MgZnPbSnS4 in P2/m
functional: MACE-MPA-0 (machine-learned potential)
volume: 21 Å³ per atom